First-principles data

orthorhombic In₃As₂P (Cmc2₁)
functional: GFN1-xTB (tight binding)
G_Hill: 16.80 GPa
Hill-averaged Young's modulus: 45.95 GPa
Hill-averaged Poisson ratio: 0.368
HV (empirical estimate): 2.537 GPa
longitudinal sound velocity vl (polycrystalline): 3.897 km/s
transverse sound velocity vt of the polycrystalline aggregate: 1.783 km/s

gamma-SnF2 (P41212), (101) surface, 8.6 Å film
functional: hybrid DFT (HSE06)
ionization potential: 6.5 eV

tetragonal PbCaTiRuO₆ (I-4)
functional: DFT (PBE)
V/N: 12 Å³ per atom

(100) orthorhombic ordered Ta₀.₅Nb₀.₅As₀.₅P₀.₅ surface (Imm2), slab thickness = 10.1 Å
functional: optB88-vdW
work function Φ: 4.9 eV

EuTiO3 (Pm-3m)
functional: DFT (PBEsol)
cell parameter a: 3.879 angstrom
calculated density: 7.052 g/cm3
average nearest-neighbor distance ⟨dNN⟩: 2.100 angstrom
average nearest-neighbor distance around Eu (CN = 12): 2.743 angstrom
experimental value: a = 3.897 Å (perovskite type), density = 6.952 g/cm³ (perovskite type, X-ray cell volume)

(11-20) trigonal CdZrCSe surface (P3m1), slab thickness = 8.0 Å
functional: PW91
remark: doubtful: it includes the strain energy of another functional's geometry
surface formation energy: -0.2 J/m2

(100) monoclinic ordered CoGe₀.₅Si₀.₅ surface (C2/m), slab thickness = 5.8 Å
functional: DFT (r2SCAN)
theoretical Eg: 0.0 eV

HfSnO4 (Pnc2), (010) surface, 9.8 Å film
functional: DFT (r2SCAN)
surface formation energy: 2.2 J/m2

HgIn2Se4 (I-4), Au substituting for Hg, 1 in 5
functional: PET-MAD-S 1.6 (machine-learned potential)
substitution energy: 1.3 eV

(010) monoclinic TiMoAl₆ surface (C2/m), slab thickness = 5.7 Å
functional: EAM (force field)
surface formation energy: 1.1 J/m2

(110) tetragonal LaPtGe surface (I4₁md), slab thickness = 7.6 Å
functional: WC
remark: doubtful: it includes the strain energy of another functional's geometry
surface formation energy: 1.1 J/m2

Tl₂O, nitrogen substitutional on oxygen in a sheet, 25% N substitution
functional: rSCAN
ionization potential: 4.5 eV

TiTa3O8 (P2/m)
functional: PW91
magnetization M: 0.1 Bohr magnetons per atom

tetragonal FeS (P4/nmm)
functional: PW91
density of states N(E) averaged over approximately EF ± 0.2 eV: 0.517 states/eV per atom
mean Fermi velocity ⟨vF⟩: 3.178 10⁵ m/s

LiSbO3 (R-3)
functional: DFT (PBEsol)
formation energy per atom: -1.7 eV/atom

orthorhombic ordered VTa₀.₅Nb₀.₅O₄ (Imm2)
functional: PET-OMat-S (machine-learned potential)
transverse sound velocity vt of the polycrystalline aggregate: 3.717 km/s
θD from the mean sound velocity: 547.5 K